Simulation summary

crystal, theory, minimum bond length from adsorbed-species carbon to surface ruthenium [Å], minimum bond length from adsorbed-species oxygen to surface ruthenium [Å], d_max(C-C) within the adsorbate [Å], intra-adsorbate C–O bond length [Å]
cyclo[C(CH(CH2)2)CHCC(CH3)(O)CHCH]* on Ru(10-15), rev-vdW-DF2, 2.05, 2.06, 1.54, 1.45